Simulation summary

The (100) surface of HgZn4S4Se [Imm2] (7.8 Å film) was studied in HSEsol, where its ionization energy equals 6.29 eV. Within r2SCAN meta-GGA, a neutral Au-on-Sb antisite defect in Rb4Au2SbBi [#38] (supercell size: 32 atoms) is found to have an average nearest-neighbor outward relaxation at the defect site of -0.189 angstrom and a max. displacement of host atoms of 0.303 angstrom. Within SOGGA, a neutral Cu vacancy (6-fold site) in MgCu5 [#216] (48-atom host supercell, Cu-rich regime) (remark: doubtful: it includes the strain energy of another functional's geometry) is found to have a formation enthalpy of 1.09 eV. Within WC, a Zn-for-Ga substitution in GaBPAs [#160] (-1.2% biaxial strain in the (0001) plane (indexed on the ordered cell), 1 in 7) (remark: doubtful: it includes the strain energy of another functional's geometry) is found to have a ΔE_sub of 0.23 eV. Within BEEF-vdW, the (110) surface of Pd4NiAl5 [P4/mmm] (8.5 Å film) is found to have a workfunction of 4.95 eV. Within r2SCAN meta-GGA, a (100)-oriented Ba2Mn3As2O2 surface [#139] (slab thickness = 5.9 Å) (remark: not the ground state) is found to have a total magnetic moment per atom of 1.23 Bohr magnetons per atom. Within r2SCAN meta-GGA, a neutral Ge vacancy (site 1 of 6) in SnGe11 [#115] (supercell size: 24 atoms) is found to have an average nearest-neighbor outward relaxation at the defect site of -0.109 angstrom and a max. displacement of host atoms of 0.124 angstrom. Within r2SCAN meta-GGA, Y2Pt2In3 [C2/m] is found to have a heat of formation of -0.92 eV/atom. Within r2SCAN meta-GGA, a (010)-oriented YSc5S6 surface [#12] (slab thickness = 11.0 Å) is found to have a workfunction of 2.92 eV. In substituting for Ge (site 2 of 2) in SnGe3O8 [C2] (1 in 6) was studied in DFT (PBEsol), where its cell length a equals 7.197 angstrom, its b-axis lattice constant equals 7.030 angstrom, its lattice parameter c equals 7.601 angstrom, its average nearest-neighbor distance at the 4-coordinate dopant site equals 2.031 angstrom and its relative variation of the volume per atom equals 4.297 %. TiNbMo [#156] was studied in r2SCAN meta-GGA, where its cell length a equals 4.497 angstrom, its lattice parameter c equals 2.857 angstrom, its mass density equals 7.853 g/cm³, its ⟨dNN⟩ equals 2.732 angstrom and its shortest interatomic distance equals 2.720 angstrom. RbKMgSnTe4 [#23] was studied in DFT (PBEsol), where its atomic volume equals 33.9 Å3/atom. Within r2SCAN meta-GGA, a (010)-oriented Zr6C5O surface [#12] (slab thickness = 14.8 Å) is found to have a γ_surf of 3.93 J m-2. Within DFT-LDA, the (100) surface of Ir8In [I4/mmm] (8.2 Å film) is found to have a workfunction of 4.86 eV. Within r2SCAN+rVV10, a (10-10)-oriented InGa3Al2N6 surface [#157] (slab thickness = 4.8 Å) is found to have an ionization energy of 5.86 eV. Within r2SCAN+rVV10, a Re-for-Mn substitution in MnAgIn2Te4 [#121] (1-in-4 replacement) (remark: doubtful: it includes the strain energy of another functional's geometry) is found to have a ΔE_sub of 3.50 eV.